Computed values

crystal & system & theory & remark & result \\
\hline
In vacancy in the interface region of Al$_{2}$O$_{3}$ on In-terminated InP(001) & interface 1, upper (001) surface of InP, cation-terminated, adjoining Al$_{2}$O$_{3}$: site 0.2 Å within InP, bonded to 3 O + 2 P & HSE & one site in one model; one charge is only metastable; the defect moves or rebonds away from this site; includes a wider rearrangement of the stack; this method missed its lab check; includes rebonding & ΔQ = (Σ m$_{i}$ ΔR_i²)^½ between charge states +3 and +2 20.4 amu^½ Å \\
Si dangling bond with N_3 back-bonding and an added H, near the Si$_{3}$N$_{4}$-on-GaN(1$\bar{1}$00) interface & 4.5 Å into the a-Si$_{3}$N$_{4}$ from interface 1 & HISS & one site in one model; a lower structure may be missing; involves a charge at which the stack's own anions bond to each other; the same calculation in HSE06 missed its lab check & ε(+2/+1) − E$_{VBM}$, GaN 1.20 eV; ε(+2/0) − E$_{VBM}$, GaN 1.18 eV \\
monoclinic ZrO$_{2}$ & Cl-for-O substitution neighboring a Ge-for-Zr substitution (Cl$_{\mathrm{O}}$–Ge$_{\mathrm{Zr}}$), charge 0, spin 1/2, on the O site with 3 Zr at a mean 2.09 Å, about C1 symmetry, nucleus: Zr with 6 O at 2.05 to 2.24 Å and 1 Cl at 2.44 Å, 4.57 Å from the atom with the most spin & r2SCAN on HSE06 geometries & this charge is never the stable one & e²qQ/h (⁹¹Zr) -14.8 MHz; N↑ − N↓ in the atom's Voronoi cell 0.026 electrons \\
Mg,Ta co-doped antipolar orthorhombic Pbca ZrO$_{2}$ with 6.25% Mg and 12.5% Ta on the cation sites & 0 GPa, Zr$_{26}$Ta$_{4}$Mg$_{2}$O$_{64}$ quasirandom supercell, single configuration & r²SCAN & not checked against measurements & smallest of the three pseudocubic lattice parameters 5.017 angstrom; length of the middle pseudocubic axis 5.074 angstrom; longest edge of the pseudocubic cell 5.240 angstrom \\